* tetragonal AgCu2AsTe4 [No. 121]: r²SCAN+rVV10 CIELAB lightness 70, colour parameter a* -1, color parameter b* 6, C* 6
* tetragonal UIrGa5 intermetallic [No. 123]: r2SCAN calculated bandgap energy 0.00 eV
* orthorhombic gadolinium manganese boride Gd3MnB7 [No. 63]: r2SCAN shear modulus μ 131 GPa, Young's modulus E 306 GPa, Poisson's ratio 0.17, calculated density 7.74 g/cm3, bulk modulus (K) 154 GPa, universal elastic anisotropy index 0.10
* cubic ordered Zr3In0.5Ga0.5 [No. 200]: r2SCAN density of electronic states at ε_F 1.07 per eV per atom
* Ag2Au5Zn2In [P4/mbm]: r2SCAN CIELAB lightness 92, colour parameter a* -2, color parameter b* 4, C* 5
* monoclinic magnesium gallium silicide Mg8Ga2Si [No. 12]: r2SCAN mean Bader effective charge Q_B of Mg 1.35 e, mean Bader effective charge Q_B of Ga -3.69 e, mean Bader effective charge Q_B of Si -3.43 e
* triclinic lanthanum chromium ruthenium oxide LaCrRuO6 [No. 2]: r²SCAN+U formation energy per atom -2.26 eV atom⁻¹
* tetragonal Cs2RuBr5Cl [No. 107]: r²SCAN+rVV10 m_e* (∥ ab) 20 m0, electron effective mass along [001] 23 m0
* Tl2PbPuS4 [P2/m]: r²SCAN+rVV10 energy above the ground-state hull 18 meV/atom, cohesive energy per atom 4.00 eV atom⁻¹, calculated density 7.59 g/cm3, DFT+SOC formation energy -0.960 eV atom⁻¹
* Pd5PtCu4 [P4/mmm]: r2SCAN plasma energy ħω_p 5.53 eV, root mean square (RMS) electron velocity on the Fermi surface 4.43 ×10⁵ m/s, ρ_0λ product 8.79 ×10⁻¹⁶ Ω m², lowest Drude plasma frequency 4.44 eV, highest plasma frequency ω_p in any direction 6.00 eV, ρλ product along the best axis 7.23 ×10⁻¹⁶ Ω m²
* orthorhombic strontium palladium antimonide Sr3Pd3Sb [No. 63]: r2SCAN imaginary part of the interband dielectric function at 0.5 eV 46, imaginary part of the interband dielectric function at 0.75 eV 28, imaginary part of the interband dielectric function at 1 eV 23, imaginary part of the interband dielectric function at 1.25 eV 16, imaginary part of the interband dielectric function at 1.5 eV 13, imaginary part of the interband dielectric function at 2 eV 12
* orthorhombic ZrAg3In intermetallic [No. 63]: r2SCAN spectral reflectance R(λ) at 450 nm 46 %, spectral reflectance R(λ) at 550 nm 51 %, spectral reflectance R(λ) at 633 nm 52 %, spectral reflectance R(λ) at 650 nm 52 %
* hexagonal Ti2RuAl3 intermetallic [No. 194], Mössbauer signal from 99Ru nuclei: r2SCAN Ru isomer shift relative to Ru metal -0.12 mm/s, e²qQ for Ru 0.15 mm/s, electric field gradient (EFG) V_zz at ruthenium nuclei 2.00 ×10²¹ V/m², electric field gradient asymmetry η at the ruthenium nucleus 0.00
* hexagonal magnesium ruthenium arsenide MgRuAs [No. 189]: r2SCAN ρλ product along the least favorable axis 58.4 ×10⁻¹⁶ Ω m²
* monoclinic YAu2Al3 intermetallic [No. 12]: r2SCAN imaginary part of the interband dielectric function at 3 eV 16, imaginary part of the interband dielectric function at 5 eV 6.7
* VPdGa2 [P4/mmm]: r2SCAN unscreened Drude plasma energy 2.98 eV, minimum unscreened plasma energy over polarizations 2.71 eV, lowest plasmon energy ħω_pl 16.29 eV, solar absorptance α_s (opaque) 45 %, T_vis of a 10 nm film 18 %, hyperbolic window width 0.00 eV
* C6H6CeNO8S [P-1]: r²SCAN+rVV10 ratio of bulk modulus to shear modulus 2.18, speed of sound (longitudinal) 4.93 km/s, shear wave velocity 2.63 km/s, Debye sound velocity v_D 2.94 km/s, θ_Debye 401 K, minimum lattice thermal conductivity 1.2 W m⁻¹ K⁻¹
* Ho5O4(TeO3)2Cl3 [C2/m]: r2SCAN (remark: 4f levels left out) energy above the ground-state hull 0.0 meV/atom, calculated density 6.80 g/cm3, DFT+SOC formation energy -2.936 eV atom⁻¹
* monoclinic dysprosium nickel manganese oxide Dy2NiMnO6 [No. 14]: r²SCAN+U m*_DOS (electrons) 2.8 m0, effective density of states for electrons at T = 300 K 1.2e+20 per cm³, ΔE to next CB (same spin) 0.00 eV, spin splitting between the conduction band edges 0.81 eV, effective mass of holes 2.2 m0, density of states effective mass of holes 1.9 m0
* triclinic C16H16N4O3 [No. 2]: r²SCAN+rVV10 shifted to the HSE06 gap calculated energy difference ΔE (absorption onset minus band gap) 0.01 eV, direct absorption onset at α = 10 μm⁻¹ 2.73 eV, optical absorption coefficient for vertical transitions at a wavelength of 589 nm 0.00 per μm, maximum theoretical PV efficiency for a 0.5-micrometer-thick absorber (direct absorption only) 8.3 %
* rhombohedral LiOsO3 (lithium osmate) [No. 167]: r2SCAN bulk elastic modulus 188 GPa
* triclinic C26H37ClO6SSi [No. 1]: r²SCAN+rVV10 shifted to the HSE06 gap direct absorption onset at α = 1 μm⁻¹ 3.76 eV, calculated energy difference ΔE (absorption onset minus band gap) 0.04 eV, direct absorption onset at α = 10 μm⁻¹ 5.10 eV, optical absorption coefficient for vertical transitions at a wavelength of 589 nm 0.00 per μm, maximum theoretical PV efficiency for a 0.5-micrometer-thick absorber (direct absorption only) 0.2 %
* tetragonal yttrium silver germanide YAgGe2 [No. 123]: r2SCAN real part of the dielectric function at 633 nm -13, imaginary part of the dielectric function at 633 nm 17
* orthorhombic strontium zinc sulfide Sr2ZnS3 [No. 62]: HSE06 calculated bandgap energy 3.37 eV